First-principles data

[r²SCAN+D3(BJ)] C6H4N2Se (#14), at 1.5 GPa (remark: doubtful: two programs disagree under rVV10): hole mass (harmonic mean over directions) = 5.322 m_e
[r2SCAN meta-GGA] CuMn2InS4 (#121), on the lattice of CuMn2InSe4 (remark: doubtful): hole mass (harmonic mean over directions) = 2.407 m_e
[r2SCAN meta-GGA] 2H-ScCuO2, +1.5% uniaxial strain along [0001] (remark: doubtful): hole mass (harmonic mean over directions) = 1.865 m_e
[r2SCAN meta-GGA] Mg4Zn3O7 (#166), -1% biaxial strain in the (0001) plane: hole mass (harmonic mean over directions) = 1.232 m_e, energy relative to the unstrained cell = 2.452 meV/atom, mean in-plane stress, positive in tension = -4.018 GPa
[DFT (PBEsol)] Sr3In2O6 (#139), +1.5% biaxial strain in the (001) plane, other dimensions held: hole mass (harmonic mean over directions) = 0.900 m_e, energy relative to the unstrained cell = 5.395 meV/atom, mean in-plane stress, positive in tension = 3.844 GPa
[r2SCAN meta-GGA] SrCaMgPAs (Cmc21), +1.2% biaxial strain in the (100) plane (remark: doubtful: two programs disagree under PBEsol): hole mass (harmonic mean over directions) = 0.822 m_e
[r²SCAN+D4] C9H8BrNO2 (P-1), at 4 GPa: hole mass (harmonic mean over directions) = 0.922 m_e
[DFT (PBEsol)] Mg4MnCd3S4Te4 (Cm), +3% uniaxial strain along [010] (remark: doubtful): hole mass (harmonic mean over directions) = 0.473 m_e
[mBEEF] FePb2C6N6 (#147) (remark: doubtful): hole mass (harmonic mean over directions) = 4.484 m_e
[r2SCAN meta-GGA] Li2CdSiTe4 (P1): hole mass (harmonic mean over directions) = 0.519 m_e
[GLLB-SC] SiO2 (Cc), +4.5% shear strain between [010] and [001] (remark: doubtful): hole mass (harmonic mean over directions) = 2.326 m_e
[vdW-DF2] Ba2Y2O5 (#12): hole mass (harmonic mean over directions) = 1.415 m_e